Within HISS, ordered LaCd3Si0.5Ge0.5 (space group No. 38) is found to have a theoretical band gap E_g of 0.00 eV. Rh2CrSe4 (space group No. 12) (↑↑↓ spin order) was studied in DFT-HSE06, where its theoretical band gap E_g equals 0.00 eV.